Simulation summary

| compound | space group | system | theory | remark | result |
|---|---|---|---|---|---|
| tetragonal RbCoC4O4 | #82 | - | WC | - | computed minimum direct band gap 4.009 eV |
| rhombohedral Mg3HgZn3O7 (magnesium mercury zinc oxide) | #160 | - | HSE | - | computed bandgap 1.20 eV |
| trigonal intermetallic Au5Ag4Bi | #156 | at the lattice parameters of Au5In4Bi | r²SCAN | - | mean nearest-neighbour (NN) spacing 2.829 angstrom; mean distance between the Ag site and its first-shell neighbors 3.044 angstrom |
| trigonal PbCd2S3 (lead cadmium sulfide) | #156 | - | DD-PBE0 | - | computed minimum direct band gap 2.477 eV |
| cubic intermetallic Cr3Co | #223 | -1.6% [001] uniaxial strain | r²SCAN | doubtful | orbital moment of the most magnetic element 0.062 μ_B; energy relative to the unstrained structure 4.280 meV per atom; longitudinal stress in uniaxial tension (+) or compression (−) -7.569 GPa |
| rhombohedral CdPb3S3Se | #160 | - | SevenNet-l3i5 (machine-learned potential) | without LO-TO splitting | ω_max(Γ) 233 cm⁻¹ |
| C6H6In2F2Se4 | P-1 | at 1 GPa | r2SCAN+D3(BJ) | - | computed bandgap 2.98 eV |
| trigonal ordered CuGa0.5Al0.5O2 | #164 | (0001) biaxial strain, ε∥ = +1.6%, ε⊥ = 0 | optB88-vdW | - | computed minimum direct band gap 1.961 eV |